Calculated properties

With r²SCAN+rVV10, we obtain for the reaction P-O + CH3OH → P-OCH3 + H-O of one molecule with one P-O bond in borophosphosilicate glass with three B and two P to 14 Si (modelled as Si28B6P4O75) (at one 1.57 Å bond picked as typical, with the attacked P bonded to 4 O, and the leaving O to 1 P and 1 Si at an angle of 123° to the bond) (remark: the glass is a bond-switching model) a ZPE correction to the energy of the reactant complex (relative to the isolated molecule and pristine glass) of 0.08 eV, a zero-point energy (ZPE) contribution to the transition state energy, referenced to the isolated molecule and the empty glass of -0.01 eV and a zero-point energy correction to the reaction energy (relative to the free gas and the empty glass) of 0.08 eV.

Calculations on the reaction Si-C + CH3OH → Si-OCH3 + H-C of one molecule with one Si-C bond in amorphous Si42C10O64 cell representing H-free SiOC with 9 at.% C (one representative site: d(Si–C) = 1.92 Å, attacked Si neighbors 2 O + 2 C, leaving C neighbors 4 Si, ∠Si–C–Si = 100°, 110°, 113° from this bond) with r²SCAN+rVV10 (remark: the glass is a bond-switching model) yield a ZPE correction to the energy of the reactant complex (relative to the isolated molecule and pristine glass) of 0.04 eV, a zero-point energy (ZPE) contribution to the transition state energy, referenced to the isolated molecule and the empty glass of -0.06 eV and a zero-point energy correction to the reaction energy (relative to the free gas and the empty glass) of 0.10 eV.

Calculations on the reaction Ge-Se + CH3OH → Ge-OCH3 + H-Se of one molecule with one Ge-Se bond in GeSe (amorphous) (at one 2.58 Å bond picked as typical, with the attacked Ge bonded to 2 Se and 1 Ge, and the leaving Se to 3 Ge at angles of 92° and 93° to the bond) with r²SCAN+rVV10 (remark: a learned potential made the glass; includes a lasting rearrangement of the glass) yield a ZPE correction to the energy of the reactant complex (relative to the isolated molecule and pristine glass) of 0.06 eV.

With r²SCAN+rVV10, we obtain for the reaction Ge-Se + HCl → Ge-Cl + H-Se of one molecule with one Ge-Se bond in GeSe2 (amorphous) (site selected as typical, Ge–Se distance 2.35 Å, first shell of 4 Se for the attacked Ge and 2 Ge for the leaving Se, Ge–Se–Ge = 107°) (remark: a learned potential made the glass) a ZPE correction to the energy of the reactant complex (relative to the isolated molecule and pristine glass) of 0.04 eV and a zero-point energy correction to the reaction energy (relative to the free gas and the empty glass) of 0.03 eV.

Calculations on the reaction Ca-O + H2 → Ca-H + H-O of one molecule with one Ca-O bond in CaMgSi2O6 (amorphous) (typical Ca–O bond of 2.33 Å, with 8 O around the attacked Ca and 1 Si, 1 Mg and 2 Ca on the leaving O, at angles of 84°, 91° and 140° to the bond) with r²SCAN+rVV10 (remark: a learned potential made the glass) yield a ZPE correction to the energy of the reactant complex (relative to the isolated molecule and pristine glass) of 0.20 eV.

With r²SCAN+rVV10, we obtain for the reaction Si-O + HCl → Si-Cl + H-O of one molecule with one Si-O bond in SiO2 (amorphous, densified) (site selected as typical, Si–O distance 1.62 Å, first shell of 4 O for the attacked Si and 2 Si for the leaving O, Si–O–Si = 137°) (remark: the glass is a bond-switching model) a ZPE correction to the energy of the reactant complex (relative to the isolated molecule and pristine glass) of 0.07 eV and a zero-point energy correction to the reaction energy (relative to the free gas and the empty glass) of 0.15 eV.

Calculations on the reaction Si-O + H2S → Si-SH + H-O of one molecule with one Si-O bond in amorphous SiOCN with 11 at.% H (Si40O40N18C10H14 model) (a single typical 1.62 Å bond between the attacked Si (bound to 3 O, 1 N) and the leaving O (bound to 2 Si, bond angle 120°)) with r²SCAN+rVV10 (remark: the glass is a bond-switching model) yield a ZPE correction to the energy of the reactant complex (relative to the isolated molecule and pristine glass) of 0.06 eV.

With r²SCAN+rVV10, we obtain for the reaction Hf-O + NH3 → Hf-NH2 + H-O of one molecule with one Hf-O bond in Hf2Si2O5N2 (amorphous) (a single bond of length 2.24 Å selected for low TS energy, target Hf bound to 6 O, departing O bound to 1 Si plus 2 Hf at 98° and 142° from the bond) (remark: a learned potential made the glass; other bonds change too; includes a lasting rearrangement of the glass) a ZPE correction to the energy of the reactant complex (relative to the isolated molecule and pristine glass) of 0.13 eV, a zero-point energy (ZPE) contribution to the transition state energy, referenced to the isolated molecule and the empty glass of 0.00 eV and a zero-point energy correction to the reaction energy (relative to the free gas and the empty glass) of 0.11 eV.